First-principles data

Within DFT (LDA), oxygen-site phosphorus in monoclinic AsOF (space group P2₁/c) (12.5% P) is found to have a cell spin magnetic moment of 1 μ_B and a maximum site-projected spin moment of 0.299 μ_B.

Within DFT-r2SCAN, a neutral vacant cobalt site in tetragonal Pt₉CoFe₂ (space group P4/mmm) (48-atom cell) (remark: not the ground state; doubtful) is found to have a cell spin magnetic moment of 46.23 μ_B.

Within DFT-PBEsol, neutral antisite sulfur on the lead sublattice (site 4 of 4) in tetragonal SnPb₇S₈ (space group P4/mmm) (32-atom cell) (remark: doubtful: the moment doesn't fit the electron count, so bands are partly filled on this k-mesh) is found to have a cell spin magnetic moment of 1.728 μ_B and a maximum site-projected spin moment of 0.885 μ_B.

A neutral O vacancy in RbVOBr4 (space group C2) (28-atom cell) was studied in rVV10, where its cell spin magnetic moment equals 2 μ_B.

Within DFT-PBEsol, tantalum-site tellurium in fergusonite TaLuO₄ (space group C2/c) (1 in 4) is found to have a cell spin magnetic moment of 1 μ_B and a maximum site-projected spin moment of 0.154 μ_B.

A neutral vacant lithium site in trigonal PdLi₂Br₆ (space group P3̄1m) (27-atom cell) was studied in TASK, where its cell spin magnetic moment equals 1 μ_B and its maximum site-projected spin moment equals 0.103 μ_B.

Within WC, silicon-site platinum in tetragonal Ba₃SiO₅ (space group I4/mcm) (1 in 4) is found to have a cell spin magnetic moment of 2 μ_B and a maximum site-projected spin moment of 0.753 μ_B.

Within MS-PBEl, a neutral Cu vacancy in CuGaSiO4 (space group I212121) (28-atom cell) is found to have a cell spin magnetic moment of 1 μ_B and a maximum site-projected spin moment of 0.310 μ_B.

A neutral vacant rubidium site in rhombohedral CuK₄RbSb₂ (space group R3̄m) (32-atom cell) was studied in r2SCAN+rVV10, where its cell spin magnetic moment equals 1 μ_B and its maximum site-projected spin moment equals 0.041 μ_B.

Oxygen-site chlorine (site 4 of 6) in orthorhombic W₂ZrO₈ (space group Pmn2₁) (1 in 32) was studied in vdW-DF-cx, where its cell spin magnetic moment equals 1 μ_B and its maximum site-projected spin moment equals 0.567 μ_B.

Within DFT (LDA), arsenic-site silicon in monoclinic AsSBr (space group P2₁/m) (1 in 8) is found to have a cell spin magnetic moment of 1 μ_B and a maximum site-projected spin moment of 0.234 μ_B.

Within PBEsol+SOC, nitrogen-site germanium (3-fold site) in monoclinic Si₂CN₄ (space group Pc) (1 in 16) is found to have a cell spin magnetic moment of 1 μ_B, a maximum site-projected spin moment of 0.347 μ_B and a magnitude of the largest atomic orbital magnetic moment of 0.006 μ_B.